Computed values

## gas-phase reaction Sr(Me-amd)2 + H2O → Sr(OH)(Me-amd) + HMe-amd, Me-amd: N,N'-dimethylacetamidinato
PBE0-D3(BJ) results
remark: not checked against measurements; the saddle lies below the separated products; the reactants first form a complex; the barrier from the reactants' complex may be much higher
activation enthalpy at 298 K (one step, from separated reactants): -74.8 kJ/mol
activation entropy at 298 K and 1 bar (one step, from separated reactants): -146 J/(mol K)

## amorphous Al2O3 with 7.2 OH per nm², MoO2Cl2 adsorbed on a full inhibitor layer of (dimethylamino)trimethylsilane (bound by SiMe3(NMe2) + H* → SiC3H9* + C2H7N; 2.7 per nm²), 1.11 nm² cell
r2SCAN+rVV10 results
remark: one patch of a glass that a learned potential made; the slab has a lower form
shortest distance from the molecule's O to the surface's H: 1.80 Å
height of the precursor's Mo above the undisturbed layer's top heavy atom: -1.1 Å
net Bader charge of the adsorbed molecule: -0.02 e